At the DFT-PBEsol level, AlAgTi6 [P-6m2] shows a compression modulus of 123 GPa.
At the PET-MAD-S 1.6 (machine-learned potential) level, GaCdF6 [R-3] shows an E_f of -2.30 eV per atom.
According to DFT-r2SCAN, Ga4GeSb2Se [I-42m] has an orientationally averaged effective hole mass (harmonic average) of 0.070 m₀.
According to DFT-r2SCAN, ordered Mg0.5Cd0.25Hg0.25Se [Pm] has an average volume per atom of 28.8 A^3/atom.
At the PET-OMat-S (machine-learned potential) level, TaLi3Te4 [P-43m] shows a compression modulus of 8 GPa.
According to r2SCAN+D3(BJ), NbTiSe4 [P2/m] has a density of states within about 0.2 eV of the Fermi energy of 0.460 states/eV per atom.
At the DFT-HSE06 level, AlPd8 [I4/mmm] shows a density of states within about 0.2 eV of the Fermi energy of 0.715 states/eV per atom.
According to DFT-PBEsol, ZnSiN2 [R3m] (at 3 gigapascals) has an average volume per atom of 10.3 A^3/atom.